Computed values

am-InGaZnO4, In atom (neighbours O at 2.09, 2.10, 2.14 and 2.45 Å; H at 1.79 Å; nearest metal Ga at 3.14 Å; 1.79 Å from the defect) at interstitial H (charge -1; as H on metal; nearest metals In at 1.8 Å, Zn at 2.0 Å, Ga at 2.9 Å, Ga at 3.0 Å and Ga at 3.2 Å) / r2SCAN (remark: not checked against measurements; a learned potential made the glass; usually not the lowest form at this charge; includes a lasting rearrangement of the glass; without the cell's charged background, about 0.2 eV higher per unit of positive charge; with the core hole its sign may differ) / initial-state chemical shift of the In 1s binding energy from its mean in the defect-free film 0.04 eV / initial-state In 1s core-level shift (CLS) from the same atom's binding energy in the pristine structure 0.11 eV
m-HfO2(-111) chlorinated to 9.2 Cl per nm², reaction Hf(C2H5)* + Cl* + C2H6(g) → Hf(C2H5)2* + HCl(g) at a top Hf atom (originally bonded to 4 O and 3 Cl), 1.31 nm² cell / rev-vdW-DF2//r2SCAN+rVV10 (remark: not checked against measurements; includes the strain of a crowded layer; may include a rearrangement of the surface) / reaction energy of the ligand's uptake 2.09 eV
AlMe3 adsorbed on α-cristobalite SiO2(101) with 4.9 Cl per nm², coverage 0.61 per nm², intact / HSE06-D3//r2SCAN+rVV10 (remark: not checked against measurements; counts from the monomer, though the vapour can be largely dimers; at best metastable, as a reacted form is lower in r2SCAN+rVV10) / adsorbate binding energy E_b (more negative = stronger binding) -0.47 eV
single tungsten adatom on the (111) surface of TiN with a full monolayer of oxygen where the next nitrogen layer would be, unreacted with the surface / RPBE (remark: the same calculation in r2SCAN+rVV10 missed its lab check; an idealized termination) / energy gain on adsorption of an isolated atom, E(slab) + E(free atom) − E(adatom/slab) 3.53 eV
clean W(110), reaction Hf(NMe2)4 → Hf(NMe2)3* + NMe2* (Hf(NMe2)4 = tetrakis(dimethylamido)hafnium) at a full inhibitor layer of HCOOH (bound by HCOOH → CHO2* + ½ H2; 7.4 per nm²), less one molecule per cell,, 1.48 nm² cell, gas at 10 Pa / transition-state theory on rev-vdW-DF2//r2SCAN+rVV10 (remark: not checked against measurements; the inhibitors move aside, over an unknown barrier; with estimated vibrations) / lg(k/s⁻¹) for the reaction starting from the adsorbed state, 250 °C -8.3
wurtzite GaN with Zn on 4.17% of the cation sites and Ta on 2.08% of the cation sites, stress-free, one quasi-random Ga45Zn2TaN48 cell / r2SCAN (remark: not checked against measurements) / k_t² 1.5 %
gas-phase reaction SiH3(tBu) → SiH2 + isobutane / PBE0-D3(BJ) / enthalpy change of the reaction at 298 K 227.7 kJ mol⁻¹ / entropy change of the reaction at 298 K and 1 bar 159 J/(mol K)
Al3Sc in Pm-3m, Sc–vacancy pair on the Al sublattice / RPBE (remark: the same calculation in r2SCAN missed its lab check on diffusion in compounds) / defect formation energy (effective), E_f^eff, for the on-stoichiometry crystal at 300 °C 2.57 eV
gas-phase oxidative addition MoCp(CO)(NO) + H2O → MoHCp(OH)(CO)(NO) / transition-state theory with Eckart tunneling on PBE0-D3(BJ)//ωB97X-D3(BJ) (ωB97X-V for some structures) (remark: the same calculation in ωB97M-V missed its lab check on rates; may be far slower at low pressure) / log₁₀ of the rate coefficient in cm³ molecule⁻¹ s⁻¹ at 100 °C in the high-pressure limit -13.7 / log₁₀ of the rate coefficient in cm³ molecule⁻¹ s⁻¹ at 200 °C in the high-pressure limit -13.7 / log₁₀ of the rate coefficient in cm³ molecule⁻¹ s⁻¹ at 300 °C in the high-pressure limit -13.6 / log₁₀ of the rate coefficient in cm³ molecule⁻¹ s⁻¹ at 400 °C in the high-pressure limit -13.6
the gas-phase reaction WCl5 + Si(OH)(NH2)3 → W(OSi(NH2)3)Cl4 + HCl, second reactant: a molecular model of a silanol on nitride; surface modeled: silicon nitride / transition-state theory with Eckart tunneling on r2SCAN-D4//ωB97X-D3(BJ) (remark: not checked against measurements; overstated, as the saddle lies below the reactants; strong spin-orbit coupling is left out) / log₁₀ of the rate coefficient in cm³ molecule⁻¹ s⁻¹ at 100 °C in the high-pressure limit -10.9 / log₁₀ of the rate coefficient in cm³ molecule⁻¹ s⁻¹ at 200 °C in the high-pressure limit -11.8 / log₁₀ of the rate coefficient in cm³ molecule⁻¹ s⁻¹ at 300 °C in the high-pressure limit -12.4 / log₁₀ of the rate coefficient in cm³ molecule⁻¹ s⁻¹ at 400 °C in the high-pressure limit -12.8
binding of NH2OH to [Sb(OH)3] in water to give [Sb(NH2OH)(OH)3], ligand, in any protonation state: hydroxylamine / PBE0-D3(BJ)/SMD//B3LYP-D4 with no outer waters (remark: not checked against measurements, and ωB97M-V/SMD's mean absolute error on binding constants is 8.1 log units) / log_10 K (25 °C) -2.0
AlB2-type LuB2 in P6/mmm / PBEsol / a 3.210 Å / c-axis lattice parameter 3.652 Å; vs expt.: a = 3.246, c = 3.704 Å (hexagonal)